r2SCAN meta-GGA gives Sn₈PbGe (space group P4/m) (remark: doubtful: the cell and its end members may not have kept one structure) an energy of mixing from Sn4Pb and Sn4Ge in the I4/m structure of 5.950 meV/atom.